PBEsol predicts that AgGa2Zr (No. 123) (+3% (001) biaxial strain, out-of-plane dimension fixed) has a lowest optical phonon at the zone centre (negative if imaginary) of 85.99 cm⁻¹.
r²SCAN+D3(BJ) predicts that PtS2SeSnTe (No. 12) has a lowest optical phonon at the zone centre (negative if imaginary) of 69.28 cm⁻¹.
r²SCAN predicts that Cl6PbRh (No. 166) (at the lattice parameters of BaRhCl6) has a lowest optical phonon at the zone centre (negative if imaginary) of -50.72 cm⁻¹.
MACE-MPA-0 (machine-learned potential) gives CaF6VZn (No. 149) ((0001)-plane biaxial strain: +2.4%) a lowest optical phonon at the zone centre (negative if imaginary) of 115.1 cm⁻¹.
r²SCAN gives Li2AcGaSe3S (Cm) a lowest optical phonon at the zone centre (negative if imaginary) of 74.01 cm⁻¹, a mean electronic relative permittivity of 5.785 and a long-wavelength refractive index (mean over directions) of 2.405.
r²SCAN+D3(BJ) predicts that Se6SnTaTi (No. 156) ((10-10)-plane biaxial strain: +2%) has a lowest optical phonon at the zone centre (negative if imaginary) of 15.64 cm⁻¹.
r²SCAN predicts that HfNiPtZn (No. 216) (+2% (111) biaxial strain, out-of-plane dimension fixed) has a lowest optical phonon at the zone centre (negative if imaginary) of 87.86 cm⁻¹.
r²SCAN predicts that Ta2Nb7 (C2/m) (+2% biaxial strain in the (100) plane) has a lowest optical phonon at the zone centre (negative if imaginary) of 56.12 cm⁻¹.
PBEsol predicts that Sn6SiO8 (F-43m) (+1.12% shear strain between [110] and [001]) has a lowest optical phonon at the zone centre (negative if imaginary) of -58.77 cm⁻¹ and a mean electronic relative permittivity of 5.717.
PET-OMat-S (machine-learned potential) gives Ge3PtSr (No. 107) (at the lattice parameters of SrNiGe3) a lowest optical phonon at the zone centre (negative if imaginary) of 89.83 cm⁻¹.
PBEsol predicts that C3Pb2Si3 (No. 6) has a lowest optical phonon at the zone centre (negative if imaginary) of 21.60 cm⁻¹.
PBEsol predicts that LuMgNO (No. 123) (+3% (110) biaxial strain, out-of-plane dimension fixed) has a lowest optical phonon at the zone centre (negative if imaginary) of 33.05 cm⁻¹.
PBEsol gives Ag2SrY (No. 225) a lowest optical phonon at the zone centre (negative if imaginary) of 61.74 cm⁻¹ and an electrons' mean free path at 300 K of 6.306 nm.
PET-OMat-S (machine-learned potential) gives Ge2HfO8Sn (No. 10) a lowest optical phonon at the zone centre (negative if imaginary) of 94.03 cm⁻¹, a mean lattice thermal conductivity at 300 K of 13.79 W/(m K) and a mean lattice thermal conductivity at 300 K with a single isotope of each element of 14.00 W/(m K).
PBEsol gives AgGaSSe (No. 24) a lowest optical phonon at the zone centre (negative if imaginary) of 11.57 cm⁻¹.
SevenNet-l3i5 (machine-learned potential) predicts that CuF2O2Sr2 (No. 139) has a lowest optical phonon at the zone centre (negative if imaginary) of 19.64 cm⁻¹.